| Formula | Symmetry | System | Theory | Remark | ¹⁷⁷Hf Fermi contact hyperfine interaction [MHz] | ¹⁷⁷Hf anisotropic hyperfine parameter b (A∥ = a + 2b) [MHz] |
|---|---|---|---|---|---|---|
| ferroelectric orthorhombic HfO₂ | - | C dopant on an O site paired with a F dopant on an O site (CO–FO), charge +2, spin 1/2, on the O site with 3 Hf at a mean 2.10 Å and the O site with 3 Hf at a mean 2.10 Å, about C1 symmetry, nucleus: Hf with 6 O at 2.09 to 2.30 Å and 1 C at 2.23 Å, 2.23 Å from the atom with the most spin | DD-PBE0 on HSE06 geometries | the electron may be partly the host's own; the isotropic part lacks core polarization | 29.2 | 7.24 |
| ZrHfO₄ | No. 7 | F dopant on an O site paired with a Ta dopant on a Hf site (FO–TaHf), polar orthorhombic phase, Hf and Zr in alternate (001) planes, charge -1, spin 1/2, on the O site with 2 Hf and 2 Zr at a mean 2.19 Å, about C1 symmetry, nucleus: Hf with 7 O at 2.09 to 2.29 Å, 3.32 Å from the atom with the most spin | HSE06 | hardly checked against measurements for such a metal; this charge is never the stable one; the isotropic part lacks core polarization | -8.32 | 1.67 |